formula & space group & functional & remark & formation enthalpy [eV per atom] \\
\hline
CdGeCO & R3m, #160 & DFT (PBE) & doubtful: it includes the strain energy of another functional's geometry & 0.40 \\